rhombohedral CsRbAuCl in R3m / r²SCAN+rVV10 shifted to the HSE06 gap / direct absorption onset at α = 1 μm⁻¹ 3.63 eV / calculated energy difference ΔE (absorption onset minus band gap) 0.31 eV / direct absorption onset at α = 10 μm⁻¹ 3.68 eV / optical absorption coefficient for vertical transitions at a wavelength of 589 nm 0.00 per μm / maximum theoretical PV efficiency for a 0.5-micrometer-thick absorber (direct absorption only) 0.7 %
monoclinic LaTaO4 (lanthanum tantalate) in C2/c / r²SCAN shifted to the HSE06 gap / direct absorption onset at α = 1 μm⁻¹ 5.94 eV / calculated energy difference ΔE (absorption onset minus band gap) 0.25 eV / direct absorption onset at α = 10 μm⁻¹ 6.15 eV / optical absorption coefficient for vertical transitions at a wavelength of 589 nm 0.00 per μm / maximum theoretical PV efficiency for a 0.5-micrometer-thick absorber (direct absorption only) 0.0 %
trigonal Ce2H2IBr3 in P3m1 / r²SCAN+rVV10 shifted to the HSE06 gap / direct absorption onset at α = 1 μm⁻¹ 4.25 eV / calculated energy difference ΔE (absorption onset minus band gap) 0.19 eV / direct absorption onset at α = 10 μm⁻¹ 6.65 eV / optical absorption coefficient for vertical transitions at a wavelength of 589 nm 0.00 per μm / maximum theoretical PV efficiency for a 0.5-micrometer-thick absorber (direct absorption only) 0.0 %
tetragonal Cs2CdI2Cl2 in I4/mmm / r²SCAN+rVV10 shifted to the HSE06 gap / direct absorption onset at α = 1 μm⁻¹ 3.68 eV / calculated energy difference ΔE (absorption onset minus band gap) 0.27 eV / direct absorption onset at α = 10 μm⁻¹ 4.53 eV / optical absorption coefficient for vertical transitions at a wavelength of 589 nm 0.00 per μm / maximum theoretical PV efficiency for a 0.5-micrometer-thick absorber (direct absorption only) 0.9 %